PBEsol+SOC predicts that the Fe$_2$PtAu (1 1 0) surface [P4/mmm] (slab thickness = 3.8 Å) has a surface energy per unit area of 2.02 J/m2.

DFT-PBEsol gives the Ti$_2$Mn$_3$Si (10$\bar{1}$0) surface [P6$_3$/mmc] (slab thickness = 4.1 Å) a surface energy per unit area of 3.04 J/m2.

DFT-HSE06 predicts that the ZrTa$_3$Ga$_2$ (1 1 0) surface [Fmm2] (slab thickness = 4.5 Å) (remark: doubtful: it includes the strain energy of another functional's geometry) has a surface energy per unit area of 2.14 J/m2.

DFT-r2SCAN predicts that the MgCu$_2$SiSe$_3$Te (0 1 0) surface [Cm] (slab thickness = 4.1 Å) has a surface energy per unit area of 0.44 J/m2.

SevenNet-l3i5 (machine-learned potential) gives the MnIr$_2$Al$_3$ (1 1 0) surface [P4/mmm] (slab thickness = 8.3 Å) a surface energy per unit area of 1.43 J/m2.

vdW-DF3-opt1 predicts that the TiTa (0 0 1) surface [P4/nmm] (slab thickness = 12.9 Å) has a surface energy per unit area of 1.74 J/m2.

DFT-PBEsol predicts that the (001) surface of Cs4CaF5 [I4/m] (4.5 Å film) has a surface energy per unit area of 0.17 J/m2.

DFT-r2SCAN predicts that the (10-10) surface of Nb2RuAl3 [P63/mmc] (8.9 Å film) has a surface energy per unit area of 1.86 J/m2.

DFT-PBEsol gives the (10-10) surface of CuBiS2 [R-3m] (10.8 Å film) a surface energy per unit area of 0.41 J/m2.

DFT (LDA) gives the Hf$_2$In$_4$Ga (1 0 0) surface [P4/mbm] (slab thickness = 15.0 Å) (remark: doubtful: it includes the strain energy of another functional's geometry) a surface energy per unit area of 1.60 J/m2.

r²SCAN+D3(BJ) gives the ScPd$_6$Ga$_2$ (1 0 0) surface [C2/m] (slab thickness = 7.6 Å) a surface energy per unit area of 1.86 J/m2.

r²SCAN+SOC predicts that the (001) surface of WRh2 [I41/amd] (11.5 Å film) has a surface energy per unit area of 3.34 J/m2.

DFT-PBEsol predicts that the (10-10) surface of Hf3Ir2CuAl3 [P-62m] (18.6 Å film) has a surface energy per unit area of 2.38 J/m2.

MACE-MPA-0 (machine-learned potential) gives the hexagonal TbH$_3$O$_3$ (0001) surface (slab thickness = 3.5 Å) (remark: doubtful) a surface energy per unit area of 0.23 J/m2.

HISS+SOC gives the Rb$_2$Pt$_3$S$_4$ (1 1 0) surface [Fmmm] (slab thickness = 8.3 Å) (remark: doubtful: it includes the strain energy of another functional's geometry) a surface energy per unit area of 1.10 J/m2.

PET-OMat-S (machine-learned potential) predicts that the TaWMo$_2$ (0 1 0) surface [Immm] (slab thickness = 6.7 Å) has a surface energy per unit area of 2.89 J/m2.

DFT-PBEsol predicts that the (100) surface of NbWMo2 [Immm] (6.3 Å film) has a surface energy per unit area of 3.73 J/m2.

EAM (force field) predicts that the CoAl (11$\bar{2}$0) surface [P3m1] (slab thickness = 5.3 Å) has a surface energy per unit area of 2.59 J/m2.

DFT-r2SCAN predicts that the (100) surface of YNi2Al2 [I4/mmm] (7.9 Å film) has a surface energy per unit area of 1.65 J/m2.

mBEEF gives the Nb$_2$VAu$_2$ (0 0 1) surface [I4/mmm] (slab thickness = 7.6 Å) a surface energy per unit area of 1.50 J/m2.

DFT-r2SCAN gives the (11-20) surface of BaSc2S3 [P-3m1] (5.7 Å film) a surface energy per unit area of 0.82 J/m2.

DFT-PBEsol gives the (010) surface of MgSe2 [C2/m] (8.9 Å film) a surface energy per unit area of 0.49 J/m2.

DFT-HSE06 gives the (100) surface of Cd4HgSe5 [I-4m2] (8.6 Å film) a surface energy per unit area of 0.27 J/m2.

HSEsol predicts that the PbBrI (0 0 1) surface [Pnma] (slab thickness = 10.6 Å) (remark: doubtful: it includes the strain energy of another functional's geometry) has a surface energy per unit area of 0.23 J/m2.